Formula & Space group & Method & Result \\
\hline
scheelite-type SmAsO$_{4}$ & - & r2SCAN & per-axis rms displacement of Sm atoms from equilibrium at 0 K 0.031 Å; per-axis rms displacement of As atoms from equilibrium at 0 K 0.033 Å; per-axis rms displacement of O atoms from equilibrium at 0 K 0.055 Å \\
CrIn$_{3}$O$_{6}$ & R$\bar{3}$, No. 148 & r²SCAN+U & per-axis rms displacement of In atoms from equilibrium at 0 K 0.032 Å; per-axis rms displacement of Cr atoms from equilibrium at 0 K 0.035 Å; per-axis rms displacement of O atoms from equilibrium at 0 K 0.053 Å \\
Li4SrP2 & R-3m & r2SCAN & per-axis rms displacement of Li atoms from equilibrium at 0 K 0.090 Å; per-axis rms displacement of Sr atoms from equilibrium at 0 K 0.044 Å; per-axis rms displacement of P atoms from equilibrium at 0 K 0.054 Å \\
MnAg$_{2}$SiSe$_{4}$ & Pmn2$_{1}$, No. 31 & r²SCAN+rVV10 & per-axis rms displacement of Ag atoms from equilibrium at 0 K 0.057 Å; per-axis rms displacement of Mn atoms from equilibrium at 0 K 0.055 Å; per-axis rms displacement of Si atoms from equilibrium at 0 K 0.050 Å; per-axis rms displacement of Se atoms from equilibrium at 0 K 0.048 Å \\
B2 IrAl & Pm-3m & r2SCAN & per-axis rms displacement of Ir atoms from equilibrium at 0 K 0.026 Å; per-axis rms displacement of Al atoms from equilibrium at 0 K 0.045 Å \\
CuBa$_{2}$O$_{3}$ & Immm, No. 71 & r2SCAN & per-axis rms displacement of Ba atoms from equilibrium at 0 K 0.036 Å; per-axis rms displacement of Cu atoms from equilibrium at 0 K 0.040 Å; per-axis rms displacement of O atoms from equilibrium at 0 K 0.063 Å \\
La$_{4}$N$_{2}$Te$_{3}$ & Pnma, No. 62 & r²SCAN+rVV10 & per-axis rms displacement of La atoms from equilibrium at 0 K 0.036 Å; per-axis rms displacement of N atoms from equilibrium at 0 K 0.059 Å; per-axis rms displacement of Te atoms from equilibrium at 0 K 0.041 Å \\
MnCa$_{5}$S$_{6}$ & C2/m, No. 12 & r2SCAN & per-axis rms displacement of Ca atoms from equilibrium at 0 K 0.050 Å; per-axis rms displacement of Mn atoms from equilibrium at 0 K 0.057 Å; per-axis rms displacement of S atoms from equilibrium at 0 K 0.052 Å \\
CsN$_{2}$H$_{5}$ & Pnma, No. 62 & r2SCAN & per-axis rms displacement of Cs atoms from equilibrium at 0 K 0.055 Å; per-axis rms displacement of N atoms from equilibrium at 0 K 0.089 Å; per-axis rms displacement of H atoms from equilibrium at 0 K 0.161 Å \\
Ag2ZnSnTe4 & I-4 & r²SCAN+rVV10 & per-axis rms displacement of Ag atoms from equilibrium at 0 K 0.054 Å; per-axis rms displacement of Zn atoms from equilibrium at 0 K 0.052 Å; per-axis rms displacement of Sn atoms from equilibrium at 0 K 0.041 Å; per-axis rms displacement of Te atoms from equilibrium at 0 K 0.043 Å \\
Be$_{3}$Cd$_{4}$Si$_{3}$O$_{12}$Te & P$\bar{4}$3n, No. 218 & r2SCAN & per-axis rms displacement of Cd atoms from equilibrium at 0 K 0.040 Å; per-axis rms displacement of Be atoms from equilibrium at 0 K 0.059 Å; per-axis rms displacement of Si atoms from equilibrium at 0 K 0.041 Å; per-axis rms displacement of O atoms from equilibrium at 0 K 0.057 Å; per-axis rms displacement of Te atoms from equilibrium at 0 K 0.039 Å \\
ZnCdMg$_{2}$S$_{4}$ & I$\bar{4}$2m, No. 121 & r2SCAN & per-axis rms displacement of Mg atoms from equilibrium at 0 K 0.059 Å; per-axis rms displacement of Cd atoms from equilibrium at 0 K 0.045 Å; per-axis rms displacement of Zn atoms from equilibrium at 0 K 0.049 Å; per-axis rms displacement of S atoms from equilibrium at 0 K 0.053 Å \\
CrBe2 & P63/mmc & r2SCAN & per-axis rms displacement of Cr atoms from equilibrium at 0 K 0.038 Å; per-axis rms displacement of Be atoms from equilibrium at 0 K 0.060 Å \\
BeAl2SiN4 & I-42m & r2SCAN & per-axis rms displacement of Be atoms from equilibrium at 0 K 0.061 Å; per-axis rms displacement of Al atoms from equilibrium at 0 K 0.041 Å; per-axis rms displacement of Si atoms from equilibrium at 0 K 0.038 Å; per-axis rms displacement of N atoms from equilibrium at 0 K 0.047 Å \\
AgAlS2 & Pna21 & r2SCAN & per-axis rms displacement of Ag atoms from equilibrium at 0 K 0.054 Å; per-axis rms displacement of Al atoms from equilibrium at 0 K 0.052 Å; per-axis rms displacement of S atoms from equilibrium at 0 K 0.053 Å \\
Cs6K3AlSb4 & P63/mmc & r²SCAN+rVV10 & per-axis rms displacement of Cs atoms from equilibrium at 0 K 0.053 Å; per-axis rms displacement of K atoms from equilibrium at 0 K 0.068 Å; per-axis rms displacement of Al atoms from equilibrium at 0 K 0.058 Å; per-axis rms displacement of Sb atoms from equilibrium at 0 K 0.047 Å \\
chalcopyrite BeGeP$_{2}$ & - & r2SCAN & per-axis rms displacement of Be atoms from equilibrium at 0 K 0.065 Å; per-axis rms displacement of Ge atoms from equilibrium at 0 K 0.038 Å; per-axis rms displacement of P atoms from equilibrium at 0 K 0.046 Å \\
Sr2MgIrO6 & I4/m & r2SCAN & per-axis rms displacement of Sr atoms from equilibrium at 0 K 0.042 Å; per-axis rms displacement of Mg atoms from equilibrium at 0 K 0.047 Å; per-axis rms displacement of Ir atoms from equilibrium at 0 K 0.025 Å; per-axis rms displacement of O atoms from equilibrium at 0 K 0.060 Å \\
Bi$_{6}$SeO$_{12}$ & R$\bar{3}$, No. 148 & r2SCAN & per-axis rms displacement of Bi atoms from equilibrium at 0 K 0.032 Å; per-axis rms displacement of Se atoms from equilibrium at 0 K 0.035 Å; per-axis rms displacement of O atoms from equilibrium at 0 K 0.063 Å \\
Ba$_{7}$AlB$_{6}$O$_{18}$ & R$\bar{3}$, No. 148 & r2SCAN & per-axis rms displacement of Ba atoms from equilibrium at 0 K 0.040 Å; per-axis rms displacement of Al atoms from equilibrium at 0 K 0.047 Å; per-axis rms displacement of B atoms from equilibrium at 0 K 0.055 Å; per-axis rms displacement of O atoms from equilibrium at 0 K 0.063 Å \\
ZnTi$_{2}$C MAX phase & - & r2SCAN & per-axis rms displacement of Ti atoms from equilibrium at 0 K 0.039 Å; per-axis rms displacement of Zn atoms from equilibrium at 0 K 0.055 Å; per-axis rms displacement of C atoms from equilibrium at 0 K 0.052 Å \\
SrGa2Te2Se2 & Cccm & r²SCAN+rVV10 & per-axis rms displacement of Sr atoms from equilibrium at 0 K 0.050 Å; per-axis rms displacement of Ga atoms from equilibrium at 0 K 0.045 Å; per-axis rms displacement of Te atoms from equilibrium at 0 K 0.041 Å; per-axis rms displacement of Se atoms from equilibrium at 0 K 0.046 Å \\
Er3NiAl3Ge2 & P-62m & r2SCAN & per-axis rms displacement of Er atoms from equilibrium at 0 K 0.032 Å; per-axis rms displacement of Ni atoms from equilibrium at 0 K 0.044 Å; per-axis rms displacement of Al atoms from equilibrium at 0 K 0.052 Å; per-axis rms displacement of Ge atoms from equilibrium at 0 K 0.039 Å \\
La2SiO5 & C2/c & r2SCAN & per-axis rms displacement of La atoms from equilibrium at 0 K 0.035 Å; per-axis rms displacement of Si atoms from equilibrium at 0 K 0.043 Å; per-axis rms displacement of O atoms from equilibrium at 0 K 0.063 Å \\